At the PBEsol+DMFT level, intermetallic TiCrAu10 (space group No. 47) (periodic 1/1 multilayer) shows a largest persistent d-electron local moment in the paramagnet of 4.459 μ_B and a largest unscreened (instantaneous) d-shell local moment of 4.525 μ_B.
At the PBEsol+DMFT level, ZrMnCoSn (space group F-43m) shows a largest persistent d-electron local moment in the paramagnet of 1.498 μ_B, a largest unscreened (instantaneous) d-shell local moment of 2.322 μ_B and a quasiparticle mass enhancement of 2.255.
According to PBEsol+DMFT, BaSrFe2Co2P4 (space group C222) (2 + 2 superlattice) has a largest persistent d-electron local moment in the paramagnet of 0.179 μ_B, a largest unscreened (instantaneous) d-shell local moment of 1.713 μ_B and a quasiparticle mass enhancement of 1.234.
According to PBEsol+DMFT, intermetallic Co2Ir2Rh (space group No. 83) (periodic 1/1 multilayer) has a largest persistent d-electron local moment in the paramagnet of 0.637 μ_B, a largest unscreened (instantaneous) d-shell local moment of 1.623 μ_B and a quasiparticle mass enhancement of 1.650.
According to PBEsol+DMFT, Ti2AlInN (titanium aluminum indium nitride) (space group No. 10) (periodic 1/1 multilayer) has a largest persistent d-electron local moment in the paramagnet of 0.098 μ_B, a largest unscreened (instantaneous) d-shell local moment of 1.559 μ_B and a quasiparticle mass enhancement of 1.161.
At the PBEsol+DMFT level, AlB2-type chromium diboride shows a largest persistent d-electron local moment in the paramagnet of 0.826 μ_B, a largest unscreened (instantaneous) d-shell local moment of 2.031 μ_B and a quasiparticle mass enhancement of 1.993.
At the PBEsol+DMFT level, intermetallic Pd2AuSn (space group No. 225) shows a largest persistent d-electron local moment in the paramagnet of 0.009 μ_B, a largest unscreened (instantaneous) d-shell local moment of 0.671 μ_B and a quasiparticle mass enhancement of 1.017.
At the PBEsol+DMFT level, TiNi2Al2 (space group R3m) shows a largest persistent d-electron local moment in the paramagnet of 0.184 μ_B, a largest unscreened (instantaneous) d-shell local moment of 1.663 μ_B and a quasiparticle mass enhancement of 1.222.
According to PBEsol+DMFT, L12 NbCo3 has a largest persistent d-electron local moment in the paramagnet of 0.225 μ_B, a largest unscreened (instantaneous) d-shell local moment of 1.728 μ_B and a quasiparticle mass enhancement of 1.502.
At the PBEsol+DMFT level, Sc4ZrTiO2 (scandium zirconium titanium oxide) (space group No. 187) (periodic 1/1 multilayer) shows a largest persistent d-electron local moment in the paramagnet of 0.238 μ_B, a largest unscreened (instantaneous) d-shell local moment of 1.694 μ_B and a quasiparticle mass enhancement of 1.064.
At the PBEsol+DMFT level, intermetallic Cr3Au (space group No. 223) shows a largest persistent d-electron local moment in the paramagnet of 0.542 μ_B, a largest unscreened (instantaneous) d-shell local moment of 2.171 μ_B and a quasiparticle mass enhancement of 1.552.
At the PBEsol+DMFT level, BaSrFeRuO6 (space group No. 166) (periodic 2/2 multilayer) shows a largest persistent d-electron local moment in the paramagnet of 4.628 μ_B and a largest unscreened (instantaneous) d-shell local moment of 4.665 μ_B.